Computed values

tetragonal Na2AgCl3 [No. 139] by hybrid DFT (HSE06) -> calculated lowest direct bandgap 5.189 eV
rhombohedral Ga2SeS [No. 160], freestanding sheet, number of layers: 1 by rev-vdW-DF2 -> calculated lowest direct bandgap 2.220 eV
trigonal RhTeBr [No. 156], freestanding sheet, 3 ML by LDA+SOC (remark: doubtful: the gap is so narrow that the bands may be crossed or inverted) -> calculated lowest direct bandgap 0.549 eV
trigonal La2LuScO6(11-20) slab [No. 156], 3.7 Å thin film by sX-LDA -> calculated lowest direct bandgap 3.776 eV
antifluorite lithium sulfide [No. 225] by HSE06@PBE -> calculated lowest direct bandgap 5.407 eV
BaAgAsTe3 [P21/m], (110) surface, 11.6 Å film by vdW-DF-cx -> calculated lowest direct bandgap 0.951 eV
antifluorite potassium polonide(111) slab, 4.8 Å thin film by r2SCAN+D4 -> calculated lowest direct bandgap 2.262 eV
tetragonal In4AlN5(100) slab [No. 119], 6.9 Å thin film by SCAN (remark: doubtful: the cells may differ in a second way, such as a distortion that only some of them made, so their differences needn't come from the stated change) -> calculated lowest direct bandgap 0.807 eV
CsO3Br [R3m], (11-20) surface, 6.4 Å film by hybrid DFT (HSE06) -> calculated lowest direct bandgap 6.297 eV
tetragonal Rb2PoCl6 [No. 87] by hybrid DFT (HSE06) -> calculated lowest direct bandgap 4.505 eV
Cu2SiSSe2 [Cmc21], (100) surface, 17.0 Å film by DFT (PBEsol) -> calculated lowest direct bandgap 1.173 eV
monoclinic Mo2SSeTe2 [No. 8], freestanding sheet, 2 ML by HSE06+D3 -> calculated lowest direct bandgap 1.617 eV